a 0°-aligned WS2/WS2 bilayer (bottom layer AbA, top layer BcB) (biaxially strained by +2%, stacking written from the bottom layer up, anion sites capitalized) was studied in LDA (remark: not checked against measurements), where its valence band edge Ev relative to the vacuum above the top surface equals -5.391 eV and its conduction band minimum relative to the top vacuum level equals -4.434 eV. an α-phase In2Se3 monolayer (biaxial strain ε = +2%, relaxation started from a polar configuration, tetrahedrally coordinated metal below and octahedrally coordinated metal above) was studied in HSE06 on r²SCAN+rVV10 geometries (remark: not checked against measurements), where its vacuum-aligned VBM (top-side vacuum, at fractional distance 0.35 from Γ to M) equals -7.060 eV and its CBM at Γ vs. vacuum (top surface) equals -5.594 eV. a 5-layer stack of WSe2 in AbA BcB CbC AcA CaC stacking (sites lettered from the bottom, anions in capitals) was studied in r²SCAN+rVV10 (remark: not checked against measurements), where its valence-band maximum (VBM) at Γ vs. vacuum above the slab equals -5.034 eV, its layer 1 character of the valence-band maximum (bottom layer = 1) equals 6 %, its layer 2 character of the valence-band maximum (bottom layer = 1) equals 32 %, its layer 3 character of the valence-band maximum (bottom layer = 1) equals 40 %, its layer 4 character of the valence-band maximum (bottom layer = 1) equals 19 % and its layer 5 character of the valence-band maximum (bottom layer = 1) equals 3 %. the HfSe2 (top)/ZrSe2 (bottom) bilayer with antiparallel alignment and AbC AcB stacking (stacking listed bottom to top, anions in uppercase, layers strained to a common in-plane lattice constant) was studied in optB86b-vdW (remark: not checked against measurements), where its valence band edge Ev relative to the vacuum above the top surface equals -5.542 eV and its conduction band minimum relative to the top vacuum level equals -5.205 eV. ML NbOI2 (NbOI2 structure) (under -4% biaxial strain, relaxed from a polar initial structure) was studied in r2SCAN (remark: not checked against measurements; it has no polar well), where its valence band edge Ev relative to the vacuum above the top surface equals -5.264 eV and its conduction band minimum relative to the top vacuum level equals -4.423 eV. Within rev-vdW-DF2 with spin-orbit coupling, a stack of two α-In2Se3-type In2S3 quintuple layers in the AcBbA BcCaB configuration with their tetrahedrally coordinated sides toward the van der Waals gap (stacking listed bottom to top, anions in uppercase) (remark: not checked against measurements; a layer's own planes slip at some shifts, so it may keep its form only by symmetry) is found to have a vacuum-aligned VBM (top-side vacuum, at fractional distance 0.29 from Γ to M) of -7.174 eV, a layer 1 character of the valence-band maximum (bottom layer = 1) of 99 %, a layer 2 character of the valence-band maximum (bottom layer = 1) of 1 %, a CBM at Γ vs. vacuum (top surface) of -6.278 eV, a share of the CBM partial charge density in layer 1 from the bottom of 48 % and a share of the CBM partial charge density in layer 2 from the bottom of 52 %. Within rev-vdW-DF2 with spin-orbit coupling, a parallel bilayer of H-MoTe2 in AbA BcB stacking (under a vertical pressure of 1 GPa, sites lettered from the bottom, anions in capitals) (remark: not checked against measurements) is found to have a valence-band maximum (VBM) energy referenced to the upper vacuum level, at a fraction 0.03 of the path from Γ to K of -4.952 eV, a layer 1 character of the valence-band maximum (bottom layer = 1) of 46 %, a layer 2 character of the valence-band maximum (bottom layer = 1) of 54 %, a CBM energy at 0.60 of the distance from Γ to K, referenced to the top-surface vacuum level of -4.069 eV, a share of the CBM partial charge density in layer 1 from the bottom of 62 % and a share of the CBM partial charge density in layer 2 from the bottom of 38 %. Within optB86b-vdW, a bilayer of WSSe (S-W-Se from the bottom) on WSSe (Se-W-S from the bottom) in AbA CbC stacking (sites lettered from the bottom, anions in capitals) (remark: not checked against measurements) is found to have a valence band edge Ev relative to the vacuum above the top surface of -4.737 eV and a conduction band minimum relative to the top vacuum level of -3.575 eV.